Calculations on MnPt2Al (space group Cmmm) (+2% biaxial strain in the (010) plane) with rVV10 (remark: not the ground state; doubtful) yield a spin-orbit-induced magnetic anisotropy energy (positive for an easy axis) of -0.345 meV/atom and a magneto-crystalline anisotropy energy (MAE) per volume (positive values favour an easy axis) of -3.627 MJ/m³.
With GGA-PBEsol, we obtain for HfCr4Al3 (space group P4/mmm) (on the lattice of TaCr4Al3) (remark: doubtful) a spin-orbit-induced magnetic anisotropy energy (positive for an easy axis) of 0.144 meV/atom and a magneto-crystalline anisotropy energy (MAE) per volume (positive values favour an easy axis) of 1.669 MJ/m³.
With GGA-PBEsol, we obtain for Al₄Fe₅Sn (space group P4/mmm, No. 123) (remark: doubtful) a spin-orbit-induced magnetic anisotropy energy (positive for an easy axis) of 0.025 meV/atom and a magneto-crystalline anisotropy energy (MAE) per volume (positive values favour an easy axis) of 0.332 MJ/m³.
With DFT-LDA, we obtain for Co₅Pt (space group P6̄2m, No. 189) (remark: doubtful) a spin-orbit-induced magnetic anisotropy energy (positive for an easy axis) of 0.100 meV/atom and a magneto-crystalline anisotropy energy (MAE) per volume (positive values favour an easy axis) of 1.463 MJ/m³.
Calculations on C₂CrLa (space group Amm2, No. 38) with GGA-PBEsol yield a spin-orbit-induced magnetic anisotropy energy (positive for an easy axis) of -0.029 meV/atom, a magneto-crystalline anisotropy energy (MAE) per volume (positive values favour an easy axis) of -0.333 MJ/m³, a M_orb for the most magnetic atomic species of -0.009 μ_B, a Poisson's ratio νH in the Hill approximation of 0.283, a polycrystalline longitudinal sound velocity of 6.146 km/s and a polycrystalline transverse sound velocity of 3.379 km/s.
With DFT-LDA, we obtain for MnS₂Te (space group R3̄m, No. 166) (biaxially strained by -2% in the (0001) plane) (remark: doubtful) a spin-orbit-induced magnetic anisotropy energy (positive for an easy axis) of -0.161 meV/atom.
Calculations on Cd₂Fe₃Tl (space group P4/mmm, No. 123) with GGA-PBEsol (remark: doubtful) yield a spin-orbit-induced magnetic anisotropy energy (positive for an easy axis) of -0.399 meV/atom and a magneto-crystalline anisotropy energy (MAE) per volume (positive values favour an easy axis) of -4.008 MJ/m³.
With GGA-PBEsol, we obtain for CoPdPt₂ (space group P4/mmm, No. 123) (remark: doubtful) a spin-orbit-induced magnetic anisotropy energy (positive for an easy axis) of 1.078 meV/atom and a magneto-crystalline anisotropy energy (MAE) per volume (positive values favour an easy axis) of 12.47 MJ/m³.